First-principles data

At the r2SCAN+U+rVV10 level, SnVBr$_4$ [P2/m] shows a ⟨q$_{Bader}$⟩(Sn) of 1.17 e, a ⟨q$_{Bader}$⟩(V) of 1.35 e and a ⟨q$_{Bader}$⟩(Br) of -0.63 e.

According to r2SCAN, La2Pt6CuB [#166] has a density of electronic states at ε$_F$ of 0.32 per eV per atom.

At the r2SCAN level, LaIr$_2$Si$_4$ [Pnma] shows a ⟨q$_{Bader}$⟩(La) of 1.43 e, a ⟨q$_{Bader}$⟩(Ir) of -1.77 e and a ⟨q$_{Bader}$⟩(Si) of 0.53 e.

At the r2SCAN level, SrCu$_4$Al$_6$ [P$\bar{6}$m2] shows a width of the energy range where the principal components of Re ε differ in sign of 0.00 eV and a ⟨ε$_2$^inter⟩ (800–2500 nm) of 54.